Task: estimate the PBE result for Zn2SSe (Ima2).
Answer: calculated band gap E_g 1.59 eV

Task: estimate the PBEsol result for La4Ni3O10 (I4/mmm, No. 139) (+1.5% strain along the [001] axis, no transverse cell relaxation).
Answer: mean NN distance 2.077 Å, minimum distance from O to its nearest neighbors 1.900 Å and d_max from O to its first coordination shell 2.122 Å

Q: What does PBEsol give for RuCuAl4 (P4/mmm, No. 123)?
A: The volume is 16.4 Å³ per atom.

Q: What does PET-OMAD-S+D3(BJ) (machine-learned potential) give for ordered In0.25Al0.5Ga0.25P0.25As0.75 (Pm, No. 6) (+1.5% isotropic strain within the (001) plane)?
A: The volume is 23.1 Å³ per atom.

Task: estimate the LDA result for ZrSnSe4 (P2/m, No. 10) (+3% isotropic strain within the (100) plane).
Answer: total energy per atom referenced to zero strain 13.01 meV per atom and average in-plane stress (tensile positive) 2.822 GPa

Q: What does SevenNet-0 (machine-learned potential) give for Ge3Si11 (Imm2, No. 44) (uniaxially strained by +3% along [100])?
A: The volume is 21.3 Å³ per atom.

Task: estimate the PBE result for Mg2SnCdSe4 (P4/mmm, No. 123).
Answer: density of states N(E) averaged over approximately E_F ± 0.2 eV 0.101 states/eV per atom

Task: estimate the PBEsol result for ordered In0.75Ga0.25Te (I-42m, No. 121).
Answer: enthalpy of formation -0.26 eV per atom

Q: What does LDA give for ordered Hg0.5Cd0.5Se0.5Te0.5 (P4/mmm, No. 123)?
A: The density of states N(E) averaged over approximately E_F ± 0.2 eV is 0.373 states/eV per atom, the isotropic shear modulus μ (Hill approximation) is 28.11 GPa, the E_VRH is 74.33 GPa, the elastic tensor component C11 is 106.5 GPa, the elastic tensor component C12 is 62.51 GPa and the elastic tensor component C13 is 42.16 GPa.

Q: What does PBEsol give for TaVS5 (I4mm, No. 107)?
A: The density of states N(E) averaged over approximately E_F ± 0.2 eV is 0.578 states/eV per atom.

In the lab, KNiF3 (Pm-3m) shows a = 4.001 Å (cubic perovskite, 78 K) and a density of 3.986 g/cm³ (cubic perovskite, 298 K, X-ray density).
Q: What does PBEsol give for perovskite KNiF3 (Pm-3m, No. 221)?
A: The lattice parameter along the a axis is 3.979 Å, the theoretical density is 4.080 g/cm3 and the mean NN distance is 2.154 Å.

Q: What does PBE give for GeC (P63mc, No. 186) (at the lattice parameters of SiC) (remark: without LO-TO splitting)?
A: The top zone-centre optical mode is 887 1/cm.